Computed values

[r2SCAN+rVV10] amorphous Si2N2O (1.7 NH2/nm², 3.4 OH/nm², 3.4 NH/nm²), reaction N-H* + Hf(NEtMe)4 → N-Hf(NEtMe)3* + HNEtMe (Hf(NEtMe)4 = tetrakis(ethylmethylamido)hafnium), 1.18 nm² cell (remark: its edge-sharing tetrahedra may be unusually reactive; one patch of a glass that a learned potential made; the slab has a lower form): Hf–N bond length of the newly formed bond in the product = 2.23 angstrom
[HISS] oxygen vacancy near the interface between nitrided SiO2 and the polar faces of 4H-SiC, 0.9 Å into the amorphous SiO2 from interface 1, the Si face, (0001), of 4H-SiC against nitrided SiO2, at a site bonded to 2 Si, Fermi level at the VBM of 4H-SiC, against O2 molecules (remark: one site in one model; not checked against measurements): formation energy (q = +2) = 4.53 eV, formation energy (q = +1) = 5.33 eV, formation energy (q = 0) = 5.68 eV
[r2SCAN+rVV10] Ru(0001) + 1.0 F nm⁻² (terrace), etch step *RuF4 + *F → RuF5(g) (the Ru is an adatom, and takes F from the terrace), 1.01 nm² cell (remark: other bonds change too): q_Bader(F, reacting atom) at the TS = -0.64 e
[DD-PBE0] interstitial O2 in low-density a-InGaZnO4 (5.24 g/cm³), at a site beside a void where it rests at charge 0 as a triplet O2 molecule, with O bonded to no metal, and O bonded to no metal, Fermi level at the conduction band minimum, against O2 gas (remark: a learned potential made the glass; not checked against measurements, and a related check on crystals missed; without dispersion; one site in one model): defect formation energy, q = 0 = 0.06 eV
[PBE0-D4//rev-vdW-DF2] volatilization of 2 formula units of crystalline CdI2 as one Cd2I4 molecule, layered structure, space group P-3m1, 1 formula unit per primitive cell (remark: the same calculation in rev-vdW-DF2 missed its lab check on differences between like compounds): ΔE_sub (static, no vibrations) = 236.3 kJ mol⁻¹, ΔH_sub(298 K) = 231.5 kJ mol⁻¹
[transition-state theory on rev-vdW-DF2//r2SCAN+rVV10] bare Cu(111) surface, tricarbonyl(trimethylenemethane)ruthenium adsorbed on a full inhibitor layer of butylamine (bound by BuNH2 → C4H10N* + ½ H2; 6.1 per nm²), 1.48 nm² cell, gas at 10 Pa (remark: not checked against measurements; with estimated vibrations): log10 of the equilibrium fractional coverage by the intact molecule at 250 °C, ignoring reactions = -12.1
[DD-PBE0 on HSE06 geometries] beta-Si3N4 in P63/m, O on N's site next to a vacancy of N, charge +1, spin 1/2, on the N site with 3 Si at a mean 1.73 Å and the N site with 3 Si at a mean 1.74 Å, about Cs symmetry, nucleus: Si with 3 N at 1.72 to 1.75 Å, 2.71 Å from the atom with the most spin (remark: this charge is never the stable one; the isotropic part lacks core polarization): ²⁹Si isotropic hyperfine coupling constant = -243 MHz, anisotropic part b of the silicon-29 hyperfine interaction (where A∥ = a + 2b) = -19.0 MHz
[RPBE on r2SCAN+rVV10 geometries] metal–ferroelectric–metal stack (Pca2_1 Hf0.5Zr0.5O2 (001) film, NbN (001) electrodes, short-circuited), 8 cation planes thick, ordered alloy, rock-salt NbN strained to fit the film, abrupt single-domain model, polarization counted from cubic fluorite (remark: not checked against measurements; the electrode is strained by up to 6.6%; the film became distorted at an interface): internal electric field along the film normal (positive along the polarization) = -4.0 MV/cm
[HSE06-D3(BJ)//r2SCAN+rVV10] otherwise clean silicon (001)-(2×1) surface, reaction H* + H* → H2(g) (recombinative desorption) at facing atoms of two dimer rows (Si-H and Ge-H), 2.36 nm² cell (remark: not checked against measurements; a bare dimer is flat rather than buckled in some state; a state with two lone dangling bonds may have a lower, spin-polarized form): reaction energy with products at infinite separation = 1.37 eV
[r²SCAN] Hf0.5Zr0.5O2 (Pca2₁) doped with Ge at 6.25% of the cation sublattice, (111) film at +2% biaxial strain, one quasi-random Hf15Zr15Ge2O64 cell, uniform polarization reversal with oxygen crossing the cation planes, through Pbcm (remark: the same calculation in r2SCAN+rVV10 missed its lab check; real films switch at far lower fields): intrinsic coercive field for forward switching, from the steepest slope of the energy path = 21.4 MV/cm, backward intrinsic coercive field (maximum-slope estimate from the switching path) = 19.0 MV/cm
[scalar-relativistic r2SCAN] Mn + Rh system (two neutral atoms in free space), lowest electronic state found, classical scattering by the repulsive part of the potential, Rh striking Mn at rest, by laboratory energy (remark: not checked against measurements): nuclear stopping cross section per target atom at a projectile energy of 287 eV = 480 eV Å², nuclear stopping cross section per target atom at a projectile energy of 862 eV = 932 eV Å², nuclear stopping cross section per target atom at a projectile energy of 2873 eV = 1780 eV Å², nuclear stopping cross section per target atom at a projectile energy of 8619 eV = 2840 eV Å²
[r2SCAN+rVV10] 180° domain boundary on (21-30) in wurtzite CuI, an IDB* with a kink every 2½ cells, whose step moves those kinks (remark: not checked against measurements; small changes of the gap are unreliable): calculated E_gap (of a single domain, on the supercell's k-mesh) = 1.73 eV, calculated E_gap (with the walls, on the supercell's k-mesh) = 1.69 eV, valence band maximum referenced to the monodomain VBM = -0.05 eV, CBM relative to the single-domain CBM = -0.08 eV